{"formula": "CuAl2", "sg": "I4/mcm", "case": "Cl-O pair (Cl off-centre on a vacant Al site and interstitial O), θ phase structure, 96-site supercell, 4.26 Å apart, sharing no host neighbours, Cl beside 3 Al, O beside 4 Al", "xc": "r²SCAN", "minimum O-Al distance [Å]": 1.90}